Simulation summary

Formula & Space group & Method & m$_{h}$* (7° from c*) [m₀] & b-axis hole mass m$_{h}$,b [m₀] & Hole mass 7° off the a-axis [m₀] \\
\hline
rubidium silver fluoride RbAg$_{2}$F$_{7}$ & #15 & r2SCAN & 6.0 & 6.9 & 8.3 \\